Calculated properties

## ZrMoO4 (space group P21, No. 4), +3% uniaxial strain along [001]
GGA-PBEsol results
unit-cell parameter a: 5.019 Å
cell length b: 4.997 Å
length of lattice vector c: 5.384 Å
calculated density: 6.324 g/cm³
mean nearest-neighbour distance: 2.045 Å
shortest Mo nearest-neighbour distance: 1.986 Å

## W8SiCN6 (space group Fmm2), -2% uniaxial strain along [100]
GGA-PBEsol results
average DOS within approximately ±0.4 eV of the Fermi level: 0.420 states/eV per atom
strain-induced change in total energy: 7.857 meV/atom
uniaxial normal stress (compression negative): -11.37 GPa